Within DFT-PBE, vanadium at the Ti position (site 2 of 3) in Ti3WAl8 (Amm2, No. 38) (1/9 substitution) (remark: doubtful: it includes the strain energy of another functional's geometry) is found to have a substitution energy E_sub of 0.73 eV. Sn at the Al position (Sn_Al) in cubic aluminum monophosphide (1/27 substitution) was studied in DFT-PBE, where its substitution energy E_sub equals 1.95 eV. Hf at the Nb position (Hf_Nb) in TaNbC2 (P4/mmm, No. 123) (1/8 substitution) was studied in DFT-PBEsol (remark: doubtful), where its substitution energy E_sub equals -0.80 eV. Mg at the Ag position (Mg_Ag) in Na3AgIn2 (Fd-3m, No. 227) (1/4 substitution) was studied in rev-vdW-DF2 (remark: doubtful: it includes the strain energy of another functional's geometry), where its substitution energy E_sub equals 0.06 eV.